Task: estimate the PBEsol result for Li6AsO5Cl in F-43m.
Answer: lowest optical phonon at the zone centre (negative if imaginary) -103.5 cm⁻¹ and mean electronic relative permittivity 2.927

Task: estimate the GFN1-xTB (tight binding) result for Pb3HgTe4 in R-3m.
Answer: lowest optical phonon at the zone centre (negative if imaginary) 56.99 cm⁻¹

Q: What does PET-OMAD-S (machine-learned potential) give for Hf3Zr3Al6C10 in P-3m1?
A: The lowest optical phonon at the zone centre (negative if imaginary) is 49.75 cm⁻¹.

Q: What does PBEsol give for Al3PAs2 in P3m1?
A: The lowest optical phonon at the zone centre (negative if imaginary) is 65.21 cm⁻¹ and the mean electronic relative permittivity is 9.116.

Q: What does PBE+D3(BJ) give for As2Te3 in C2/m (uniaxial [100] strain of -0.8%)?
A: The lowest optical phonon at the zone centre (negative if imaginary) is 47.32 cm⁻¹.

Q: What does MACE-MPA-0 (machine-learned potential) give for AgPd2AuSn2 in P3m1?
A: The lowest optical phonon at the zone centre (negative if imaginary) is 49.75 cm⁻¹.

Task: estimate the PBEsol result for GaAl3N4 in P-43m (+3.6% shear strain between [001] and [110]).
Answer: lowest optical phonon at the zone centre (negative if imaginary) 241.4 cm⁻¹

Task: estimate the PET-OMat-S (machine-learned potential) result for Hf2NiCu in Amm2.
Answer: lowest optical phonon at the zone centre (negative if imaginary) 94.27 cm⁻¹

Task: estimate the SevenNet-0 (machine-learned potential) result for a 2D form of VS2 (uniaxial ΔL/L0 = +3% along the in-plane direction orthogonal to a shortest lattice vector).
Answer: lowest optical phonon at the zone centre (negative if imaginary) 72.25 cm⁻¹

Q: What does PBE give for O3-NaScO2 (remark: doubtful)?
A: The lowest optical phonon at the zone centre (negative if imaginary) is 130.6 cm⁻¹.

Task: estimate the SevenNet-0 (machine-learned potential) result for K2SnGeO4 in C2.
Answer: lowest optical phonon at the zone centre (negative if imaginary) 49.99 cm⁻¹

Task: estimate the SevenNet-l3i5 (machine-learned potential) result for TlTaO3 in Pbcm.
Answer: lowest optical phonon at the zone centre (negative if imaginary) -28.90 cm⁻¹

Q: What does PET-MAD-S 1.6 (machine-learned potential) give for Zn5Sn7 in I4mm?
A: The lowest optical phonon at the zone centre (negative if imaginary) is 14.67 cm⁻¹.

Task: estimate the PBEsol result for a 2D form of Bi2SSeTe (biaxial in-plane strain ε = -1.5%).
Answer: lowest optical phonon at the zone centre (negative if imaginary) 43.38 cm⁻¹

Q: What does PBE+U give for HfTiO4 in I-4m2 (at 20 GPa)?
A: The lowest optical phonon at the zone centre (negative if imaginary) is 116.9 cm⁻¹.

Task: estimate the PBEsol result for a 2D form of PtSe2 (biaxial in-plane strain ε = -0.75%).
Answer: lowest optical phonon at the zone centre (negative if imaginary) 179.4 cm⁻¹

Task: estimate the WC result for Na2PO8F in P3.
Answer: lowest optical phonon at the zone centre (negative if imaginary) -137.1 cm⁻¹

Q: What does PBE give for NbN in I41md (-1.5% biaxial strain in the (001) plane)?
A: The lowest optical phonon at the zone centre (negative if imaginary) is 219.5 cm⁻¹.

Q: What does PBEsol give for ordered K0.5Na0.5I in R-3m ((0001)-plane biaxial strain: +3%, cell clamped out of plane)?
A: The lowest optical phonon at the zone centre (negative if imaginary) is 45.54 cm⁻¹.

Q: What does PBEsol give for InSb ((001) in-plane biaxial strain of +1.5%)?
A: The lowest optical phonon at the zone centre (negative if imaginary) is 171.5 cm⁻¹.

Q: What does r2SCAN give for AgIn in C2/m ((001) in-plane biaxial strain of -1.2%)?
A: The lowest optical phonon at the zone centre (negative if imaginary) is 57.67 cm⁻¹.

Task: estimate the PBEsol result for tetragonal HfO2 (under an applied pressure of 4 GPa).
Answer: lowest optical phonon at the zone centre (negative if imaginary) 108.8 cm⁻¹ and mean electronic relative permittivity 5.153
Measurements on HfO2 (phase not stated) at ambient pressure find an electronic permittivity of 4 (refractive index squared).

Task: estimate the r2SCAN result for GaBSb2 in P-4m2.
Answer: lowest optical phonon at the zone centre (negative if imaginary) 78.45 cm⁻¹

Task: estimate the PET-MAD-S 1.6+D3(BJ) (machine-learned potential) result for Ga2TeSe in P63mc (-3% biaxial strain in the (0001) plane).
Answer: lowest optical phonon at the zone centre (negative if imaginary) 17.64 cm⁻¹